Computed values

* gas-phase dissociation ZnMeCl⁻ → ZnMe + Cl⁻: ωB97M-V//ωB97X-D3(BJ) (remark: not checked against measurements) D(0 K) 1.26 eV
* Si⁻ + S dissociation channel of gas-phase SiS⁻: ωB97M-V//ωB97X-D3(BJ) (remark: not checked against measurements) D(0 K) 5.52 eV
* gas-phase dissociation GaCl3(NCMe)⁺ → GaCl2(NCMe)⁺ + Cl, NCMe: acetonitrile: ωB97M-V//ωB97X-D3(BJ) (remark: not checked against measurements) D(0 K) 0.84 eV
* gas-phase cleavage of the parent ion RuBr2(CO)4⁺ into the fragment ion RuBr(CO)4⁺ and atomic Br: ωB97M-V//ωB97X-D3(BJ) (remark: not checked against measurements) D(0 K) 1.54 eV
* NbOF2⁻(g) → NbF2⁻(g) + O(g): ωB97M-V//ωB97X-D3(BJ) (remark: not checked against measurements) D(0 K) 7.62 eV
* the gas-phase dissociation InMe2(CF3)⁺ → InMe(CF3) + CH3⁺: ωB97M-V//ωB97X-D3(BJ) (remark: not checked against measurements) D(0 K) 3.96 eV
* RuBr3⁺ → Br⁺ + RuBr2 in the gas phase: ωB97M-V//ωB97X-D3(BJ) (remark: not checked against measurements; a ground state's spin is unsure) D(0 K) 4.18 eV
* unimolecular decomposition of the isolated CF3CHFCHF2 cation to CHF2CHF + CF3⁺, parent molecule: 1,1,1,2,3,3-hexafluoropropane: ωB97M-V//ωB97X-D3(BJ) (remark: not checked against measurements) D(0 K) 1.24 eV
* gas-phase dissociation AlF3(NHMe2)⁻ (in loosely held pieces) → AlF3⁻ + HNMe2: ωB97M-V//ωB97X-D3(BJ) (remark: not checked against measurements; the ion is at best metastable; a dipole-bound anion wouldn't show in this basis) D(0 K) 0.32 eV
* gas-phase dissociation BH(OtBu)⁻ → BH⁻ + OtBu: ωB97M-V//ωB97X-D3(BJ) (remark: not checked against measurements) D(0 K) 5.04 eV
* gas-phase reaction YCl2(NCO)⁻ → YCl2 + NCO⁻: ωB97M-V//ωB97X-D3(BJ) (remark: not checked against measurements) D(0 K) 3.34 eV
* GeOBr⁻(g) → GeBr⁻(g) + O(g): ωB97M-V//ωB97X-D3(BJ) (remark: not checked against measurements) D(0 K) 6.23 eV
* NbCl4⁺ → Cl⁺ + NbCl3 in the gas phase: ωB97M-V//ωB97X-D3(BJ) (remark: not checked against measurements) D(0 K) 9.12 eV
* the gas-phase dissociation CH2NMe2⁺ → CH3N(CH)CH3⁺ + H, parent molecule: dimethylaminomethyl radical: ωB97M-V//ωB97X-D3(BJ) (remark: not checked against measurements) D(0 K) 4.98 eV
* AlCl3⁻(g) → AlCl2⁻(g) + Cl(g): ωB97M-V//ωB97X-D3(BJ) (remark: not checked against measurements) D(0 K) 3.82 eV
* the gas-phase dissociation TiH2Cl2⁺ (rearranged) → TiHCl2⁺ + H: ωB97M-V//ωB97X-D3(BJ) (remark: not checked against measurements; a ground state's spin is unsure) D(0 K) 3.13 eV